Computed values

CaV3O5 [Cmcm]
functional: HSE06
ρ_calc: 4.85 g/cc
energy relative to competing phases: 42 meV atom⁻¹

double perovskite Ba2ScSbO6
functional: r2SCAN
ρ_calc: 6.42 g/cc
energy relative to competing phases: -126 meV atom⁻¹
E_coh per atom: 5.72 eV atom⁻¹
measured: Ba2ScSbO6 (tetragonal): density 6.54 g/cm³

BaAlSiH [P3m1]
functional: r2SCAN
ρ_calc: 3.78 g/cc
energy relative to competing phases: -75 meV atom⁻¹
E_coh per atom: 3.70 eV atom⁻¹

ScFe6Ga6 [Immm]
functional: r2SCAN
heat of formation: -0.3 eV atom⁻¹

Ba3CrO6 [Cmc21]
functional: r2SCAN+U
heat of formation: -2.6 eV atom⁻¹

Zn2HfO4 [C2/m]
functional: HSE06
computed Eg^dir: 4.59 eV

Li3CuV4O12 [C2], (100) surface
functional: r2SCAN
surface energy γ: 0.6 J/m²

LaMnRhSi2 (103) [I-4m2]
functional: r2SCAN
surface energy γ: 1.4 J/m²